With PBE+D3, we obtain for Nowotny–Juza lithium zinc nitride a min. optical phonon freq. at Γ (imag. as negative) of 390.7 cm-1.